Task: estimate the BLYP result for the zirconium chromium aluminum carbide ZrCrAlC [P$\bar{6}$m2].
Answer: net spin moment 0.4 Bohr magnetons per atom

Task: estimate the PBEsol result for ordered MnAs$_{0.5}$Sb$_{0.5}$ [P$\bar{6}$m2].
Answer: net spin moment 1.4 Bohr magnetons per atom